hybrid DFT (HSE06) predicts that Fe2CoMn3 (space group P2/m) (at 12 GPa) has an electronic density of states near the Fermi level (within about 0.4 eV) of 0.462 states/eV per atom and a maximum spin magnetic moment on a single atom of 3.328 μ_B.